Calculated properties

## Fe2Ni2PdPt2 (space group C2/m)
r2SCAN results
log-log slope of magnetic moment versus volume: 0.49
B: 206 GPa

## orthorhombic SnO (space group Pca2_1)
r2SCAN+rVV10 results
conduction-band effective mass: 0.53 mₑ

## rhombohedral Rh4Hf3Y (space group R-3m)
r2SCAN results
color coordinate L*: 76
a*: 0.00
CIELAB b* (+ yellow, − blue): 10
CIELAB chroma C*: 10

## trigonal IrNiRbCl6 (space group P312)
r2SCAN+U+rVV10 results
main component Vzz of the EFG tensor at Rb: -4.90 ×10²¹ V/m²
asymmetry parameter of the electric field gradient at Rb: 0.00
magnitude of CQ(Rb): 15.8 MHz
highest-frequency Rb NQR line: 7.91 MHz
main component Vzz of the EFG tensor at Ni: 0.68 ×10²¹ V/m²
asymmetry parameter of the electric field gradient at Ni: 0.00